Computed values

tetragonal Sr2K2NiO2S2 (I4/mmm) / GGA-PBEsol / net spin moment 0.10 μ_B/atom
tetragonal intermetallic PtAu4 (I4/m) / HSE06 / calculated band gap Eg 0.00 eV
hexagonal Hf2V3NbN6 (hafnium vanadium niobium nitride) (P-6m2) / r²SCAN / E_f -1.32 eV per atom
tetragonal AlB4N5 (I-4), biaxially strained by +3% in the (001) plane / TM / volume per atom 6.9 Å³ per atom